{"compound": "Zr3NbFe8", "space_group": "R3m", "method": "r2SCAN", "ρ_calc [g cm⁻³]": 7.71, "energy relative to competing phases [meV per atom]": 15, "cohesive energy Ec [eV atom⁻¹]": 5.21, "DOS(EF) [per eV per atom]": 0.68}
{"compound": "ZnBe₃Te₄", "space_group": "P4̄3m, No. 215", "method": "r2SCAN", "m*_DOS,e [m0]": 0.309, "m*e along the lightest axis [m0]": 0.34, "largest principal value of the conduction-band effective mass tensor [m0]": 0.34, "vertical energy gap from the conduction band edge to the next band up [eV]": 0.23, "hole DOS mass [m0]": 1.57, "lowest hole effective mass in any crystal direction [m0]": 0.473}
{"compound": "La2MgGeO6", "space_group": "R-3", "method": "r2SCAN", "m*_DOS,e [m0]": 3.10, "m*e along the lightest axis [m0]": 1.91, "largest principal value of the conduction-band effective mass tensor [m0]": 2.07, "vertical energy gap from the conduction band edge to the next band up [eV]": 0.00, "hole DOS mass [m0]": 10.48, "lowest hole effective mass in any crystal direction [m0]": 1.27}
{"compound": "Ca₃Ta₂S₈", "space_group": "P2₁/c, No. 14", "method": "r2SCAN", "computed bandgap energy [eV]": 2.81}
{"compound": "LiReO4", "space_group": "C2/m", "method": "r2SCAN", "remark": "without LO-TO splitting", "maximum zone-center phonon frequency (no LO-TO splitting) [cm^-1]": 1024}
{"compound": "rhombohedral BaTiO3", "space_group": "R3m", "method": "r2SCAN", "largest squared coupling factor of the longitudinal thickness mode [%]": 44.4, "maximum longitudinal piezoelectric strain coefficient [pC/N]": 164.4, "highest longitudinal piezoelectric stress constant [C/m2]": 5.95, "largest thin-film transverse piezoelectric coefficient e31,f [C/m2]": 11.00, "g33,max [mV m/N]": 122.3, "maximum energy harvesting figure of merit e31,f²/ε [GPa]": 111.3}
{"compound": "Tl₂ThCl₆", "space_group": "P3̄m1, No. 164", "method": "r²SCAN+rVV10", "net magnetization [Bohr magnetons per atom]": 0.00}
{"compound": "MgAl₂B₄", "space_group": "Immm, No. 71", "method": "linear response in r²SCAN", "λep (r2SCAN)": 0.26}
{"compound": "BaCu₂", "space_group": "I4₁/amd, No. 141", "method": "r2SCAN", "V/N [Å3/atom]": 24.4}
{"compound": "Zr₄Sb₃", "space_group": "I4̄3d, No. 220", "method": "r2SCAN", "computed bandgap energy [eV]": 0.00}
{"compound": "BaAlGeH", "space_group": "P3m1, No. 156", "method": "r²SCAN+rVV10", "computed Kane energy parameter of the lowest vertical band-to-band transition [eV]": 1.14}
{"compound": "LaRhGeSi", "space_group": "Cmcm, No. 63", "method": "PBEsol, at 300 K with vibrations", "PBEsol volume at 300 K including vibrational effects [Å3/atom]": 19.60}
{"compound": "KPdPb", "space_group": "P2₁/m, No. 11", "method": "r2SCAN", "ρ(300 K) for 8 nm × 8 nm wire from r2SCAN [micro-ohm cm]": 53.7}
{"compound": "Li₃TlCl₆", "space_group": "C2/m, No. 12", "method": "r²SCAN+rVV10", "formation energy [eV atom⁻¹]": -1.64}
{"compound": "KNO", "space_group": "C2/m, No. 12", "method": "r2SCAN", "formation energy [eV atom⁻¹]": -0.84}
{"compound": "NaTl₃Th₂Te₆", "space_group": "C2/m, No. 12", "method": "r²SCAN, of the electrons alone, at long wavelengths", "birefringence magnitude": 0.150, "refr. index": 2.903}